aqueous [Hf(C2H6O7P2)(H2O)6]²⁺, square antiprismatic, singlet, ligand bound by 2 phosphoryl O, protonated at alcohol O and phosphoryl O ×2; ligand, in any protonation state: 1-hydroxyethane-1,1-diphosphonate by ωB97M-V/SMD//B3LYP-D4 with no outer waters => Hf IAO atomic charge 1.80 e, intrinsic atomic orbital charge on the 1-hydroxyethane-1,1-diphosphonate ligand -1.06 e, mean q_IAO per H₂O ligand 0.21 e, most positive H atomic charge (IAO) 0.451 e
[HfCl3(OH)(H2O)2] species in an aqueous medium, octahedral, S = 0 by ωB97M-V/SMD//B3LYP-D4 with no outer waters => Hf IAO atomic charge 1.36 e, average IAO charge per Cl ligand -0.48 e, IAO partial charge of the OH ligand -0.32 e, mean q_IAO per H₂O ligand 0.20 e, most positive H atomic charge (IAO) 0.447 e
[Hf(OH)3(H2O)4]⁺ in aqueous solution, pent. bipyramidal, mult. = 1 by ωB97M-V/SMD//B3LYP-D4 with no outer waters => Hf IAO atomic charge 1.71 e, mean q_IAO per H₂O ligand 0.19 e, average IAO charge per hydroxide ligand -0.49 e, most positive H atomic charge (IAO) 0.442 e
aqueous [Hf(C4H3O6)(OH)2(H2O)]⁻, distorted octahedral, singlet, ligand bound by 1 alcohol O and 2 carboxyl O, protonated at alcohol O; ligand, in any protonation state: L-tartrate by ωB97M-V/SMD//B3LYP-D4 with no outer waters => Hf IAO atomic charge 1.72 e, intrinsic atomic orbital charge on the L-tartrate ligand -1.99 e, average IAO charge per hydroxide ligand -0.47 e, intrinsic atomic orbital (IAO) charge of the aqua ligand 0.21 e, most positive H atomic charge (IAO) 0.449 e
[Hf(NH2O)(OH)(H2O)5]²⁺ complex in water, distorted dodecahedral, singlet, ligand bound by 1 O on N and 1 amine N; ligand, in any protonation state: hydroxylamine by ωB97M-V/SMD//B3LYP-D4 with no outer waters => Hf IAO atomic charge 1.71 e, IAO charge on the NH2O ligand -0.29 e, IAO partial charge of the OH ligand -0.46 e, mean q_IAO per H₂O ligand 0.21 e, most positive H atomic charge (IAO) 0.448 e
aqueous [HfF(H2O)7]³⁺, dodecahedral, singlet by ωB97M-V/SMD//B3LYP-D4 with no outer waters => Hf IAO atomic charge 1.88 e, IAO atomic charge of the fluorine ligand -0.54 e, mean q_IAO per H₂O ligand 0.24 e, most positive H atomic charge (IAO) 0.455 e
[HfF2(OH)2(H2O)2] species in an aqueous medium, distorted octahedral coordination, spin singlet by ωB97M-V/SMD//B3LYP-D4 with no outer waters => Hf IAO atomic charge 1.79 e, average IAO charge per F ligand -0.61 e, mean q_IAO per H₂O ligand 0.18 e, average IAO charge per hydroxide ligand -0.46 e, most positive H atomic charge (IAO) 0.440 e
[HfCl(OH)2(H2O)4]⁺ in aqueous solution, pent. bipyramidal, mult. = 1 by ωB97M-V/SMD//B3LYP-D4 with no outer waters => Hf IAO atomic charge 1.63 e, IAO atomic charge of the chlorine ligand -0.56 e, mean q_IAO per H₂O ligand 0.20 e, average IAO charge per hydroxide ligand -0.44 e, most positive H atomic charge (IAO) 0.445 e